C15 ZrV2 in Fd-3m by PBE -> density 6.46 g/cm³, energy above competing phases 45 meV/atom, cohesive energy 5.61 eV/atom, states at Fermi level 1.99 per eV per atom [experiment: density = 6.4 g/cm³]
SrPtAl3 in I4mm by r²SCAN+rVV10 -> density 5.87 g/cm³, energy above competing phases 50 meV/atom, cohesive energy 4.57 eV/atom, states at Fermi level 0.40 per eV per atom